Calculations on polar orthorhombic (Pca21) HfO2 ((001) film at -1% biaxial strain) with DFT (LDA) (remark: not checked against measurements) yield a mean static k value at fixed strain of 20.4, a through-thickness static dielectric constant at fixed strain of 20.4, an ε_∞ (mean) of 5.16, a static dielectric constant along the long a axis at fixed strain of 18.3, a static dielectric constant along b at fixed strain of 22.4 and a polar-axis (c) static dielectric constant, strain-clamped of 20.4.
Calculations on O vacancy in low-density a-InGaZnO₄ (density 5.53 g/cm³) (average over samples) with r²SCAN + transition-state theory (remark: a learned potential made the glass; not checked against measurements) yield a log10 D (cm²/s) at 100 °C, E_F at the CBM, with trapping in charge state 0 of -20.4, a log10 D (cm²/s) at 200 °C, E_F at the CBM, with trapping in charge state 0 of -16.4, a log10 D (cm²/s) at 300 °C, E_F at the CBM, with trapping in charge state 0 of -13.9 and a log10 D (cm²/s) at 400 °C, E_F at the CBM, with trapping in charge state 0 of -12.1.
With RPBE//rev-vdW-DF2, we obtain for the surface reaction between Al(CH₃)₂* and MoO₂Cl₂* giving Al(CH₃)₂Cl* and MoO₂Cl* on molybdenum (321) (remark: this method puts whole depositions too far uphill) a reaction energy E_rxn, non-interacting separate adsorbates of 0.22 eV.
Calculations on a full inhibitor layer of pentanenitrile (bound by BuCN → C5H8N* + ½ H2) on bare TiN(100) slab (1.78 nm² periodic slab, molecular surface concentration 2.8 nm⁻²) with optB88-vdW//r²SCAN+rVV10 (remark: r2SCAN+rVV10 missed its lab check on layers' densities and losses) yield a layer-averaged reaction energy per molecule of -1.22 eV and a reaction energy for re-adsorption of the most weakly bound molecule of -1.26 eV.